a free-standing (111) film of 5 cation layers cut from polar orthorhombic (Pca21) ZrO2, polar axis c, with 2 × (O replaced by NH) on each face per 46 Å² cell by r²SCAN on r²SCAN+rVV10 geometries (remark: not checked against measurements; sensitive to the arrangement of H) → vacuum level at the polarization's positive face minus that at its negative face -1.26 eV
unsupported (111) nanosheet comprising 3 cationic layers of orthorhombic Pca21-HfO2, c-axis polarization, substitution of 2 F for one O on both sides of the slab (4 per side, cell area 45 Å²) by PBEsol on r²SCAN+rVV10 geometries (remark: not checked against measurements; it may have no barrier to the lower form; only metastable) → vacuum level at the polarization's positive face minus that at its negative face -0.59 eV
unsupported (101) nanosheet comprising 8 cationic layers of orthorhombic Pca21-Hf0.5Zr0.5O2, [001] polar axis, Hf and Zr on alternating atomic planes, pristine surfaces by LDA on r²SCAN+rVV10 geometries (remark: not checked against measurements; it may have no barrier to the lower form; only metastable) → vacuum level at the polarization's positive face minus that at its negative face -1.95 eV
a free-standing (0001) film of 6 cation layers cut from wurtzite (P63mc) ZnO, 2×2 cell, with 1 × (NH2⁻ added on the positive face and H⁺ added on the negative face) per 36 Å² cell by PBEsol on r²SCAN+rVV10 geometries (remark: not checked against measurements; unsure, as the film's gap is nearly or fully closed in r2SCAN+rVV10; sensitive to the arrangement of H) → vacuum level at the polarization's positive face minus that at its negative face -3.28 eV